| formula | symmetry | functional | result | expt. |
|---|---|---|---|---|
| β-B2O3 | Cmc21 | PBE0 | formation enthalpy -2.46 eV atom⁻¹ | B2O3 (phase not stated): formation enthalpy = -1273.5 kJ/mol (298.15 K) |
| ThLa₃O₆I | Cmcm, #63 | DFT-HSE06 | theoretical band-gap energy 3.89 eV | - |
| Mo₆PuS₈ | R3̄, #148 | DFT-r2SCAN | largest local moment 4.75 Bohr magnetons; net magnetization 0.00 T; modulus of the electron spin polarization P(E_F) 0.00 %; energy gain of the FM state over the most stable alternative spin configuration -96 meV per magnetic atom | - |
| SnKPS₄ | P2₁, #4 | DFT-r2SCAN | B_0 14 GPa | - |